DFT results

1. tetragonal Pd2HfSr [No. 123], neutral Pd-site vacancy, 32-atom cell, from the pure elements: GGA-PBEsol energy of formation 2.13 eV
2. tetragonal ordered RbMg0.5Zn0.5F3 [No. 123], neutral Mg self-interstitial, 30-atom cell, from the pure elements: LDA (remark: doubtful: it includes the strain energy of another functional's geometry) energy of formation 0.58 eV
3. Y2Co3AlGe4 [P-4m2], neutral Y vacancy, 30-atom cell, from the pure elements: MACE-MPA-0 (machine-learned potential) energy of formation 4.06 eV
4. tetragonal CuIr4La2As3 [No. 115], neutral As-site vacancy (4-fold site), 40-atom cell, from the pure elements: N12 (remark: doubtful: it includes the strain energy of another functional's geometry) energy of formation 3.82 eV
5. MnMg2I6, neutral Mg-site vacancy in a sheet, 36-atom cell, from the pure elements: HSE (remark: doubtful: it includes the strain energy of another functional's geometry) energy of formation 5.56 eV
6. tetragonal ordered La7In0.5Al0.5 [No. 123], neutral In self-interstitial, 32-atom cell, from the pure elements: HSE (remark: doubtful: it includes the strain energy of another functional's geometry) energy of formation -0.13 eV
7. V2Co3NiSi6 [R3m], neutral Co vacancy (site 3 of 3), 36-atom cell, from the pure elements: PET-OMat-S (machine-learned potential) energy of formation 2.41 eV
8. orthorhombic manganese tungstate [No. 63], neutral O-site vacancy (3-fold site), 36-atom cell, from the pure elements: HSE (remark: not the ground state) energy of formation 5.33 eV
9. tetragonal Nb5Ge2Sb [No. 140], neutral H at an interstitial site, 32-atom cell, from the pure elements: HSE (remark: doubtful: it includes the strain energy of another functional's geometry) energy of formation -0.45 eV
10. monoclinic ordered Mg0.125Cd0.375Hg0.5Te [No. 6], neutral Te-site vacancy (site 6 of 8), 32-atom cell, from the pure elements: r²SCAN energy of formation 2.14 eV
11. monoclinic SnZrS4 [No. 12], neutral Sn self-interstitial, 36-atom cell, from the pure elements: HSE06+D3(BJ) (remark: doubtful: it includes the strain energy of another functional's geometry) energy of formation 0.81 eV
12. KBa2O6I [R-3], neutral K-on-Ba antisite, 30-atom cell, from the pure elements: r²SCAN energy of formation 4.76 eV
13. tetragonal PtCo2Rh [No. 123], neutral H at an interstitial site, 32-atom cell, from the pure elements: r2SCAN+rVV10 (remark: doubtful: it includes the strain energy of another functional's geometry) energy of formation 0.33 eV
14. tetragonal InAgAuPd [No. 131], neutral In-site vacancy, 32-atom cell, from the pure elements: GGA-PBEsol energy of formation 1.59 eV
15. trigonal ordered W0.75Mo0.25Se0.5Te1.5 [No. 156], neutral W self-interstitial, 36-atom cell, from the pure elements: PET-OMat-S (machine-learned potential) (remark: doubtful: it includes the strain energy of another functional's geometry) energy of formation 3.51 eV
16. orthorhombic Mo5VTi2N4 [No. 25], neutral Ti-site vacancy (site 1 of 2), 24-atom cell, from the pure elements: r²SCAN energy of formation 3.66 eV
17. triclinic ordered Hg0.25Zn0.75S0.25Se0.75 [No. 1], neutral Hg-on-Zn antisite (next to 2 S and 2 Se), 32-atom cell, from the pure elements: GGA-PBEsol energy of formation 1.14 eV
18. monoclinic ordered In0.25Ga0.75P0.875As0.125 [No. 8], neutral P-on-Ga antisite (site 4 of 4), 32-atom cell, from the pure elements: GGA-PBEsol (remark: doubtful) energy of formation 2.36 eV
19. Ga8N3P3Sb2 [Pm], neutral N interstitial, 32-atom cell, from the pure elements: WC (remark: doubtful: it includes the strain energy of another functional's geometry) energy of formation 0.82 eV
20. hexagonal Sc3GeN2 [No. 194], neutral Sc-site vacancy (3-fold site), 36-atom cell, from the pure elements: r2SCAN+SOC (remark: doubtful: it includes the strain energy of another functional's geometry) energy of formation 3.96 eV
21. rhombohedral Au2PtIrBa6 [No. 146], neutral Au-site vacancy (site 1 of 2), 30-atom cell, from the pure elements: HSE (remark: doubtful: it includes the strain energy of another functional's geometry) energy of formation 0.92 eV
22. cubic Ba2PoMnO6 [No. 225], neutral Mn self-interstitial, 40-atom cell, from the pure elements: GGA-PBEsol (remark: not the ground state) energy of formation 3.10 eV
23. orthorhombic RuTiSi [No. 62], neutral Ti-site vacancy, 24-atom cell, from the pure elements: rMS-RPBEl (remark: doubtful: it includes the strain energy of another functional's geometry) energy of formation 4.26 eV
24. tetragonal InAu6Cr [No. 123], neutral Cr-on-In antisite, 32-atom cell, from the pure elements: GGA-PBEsol (remark: not the ground state) energy of formation 0.88 eV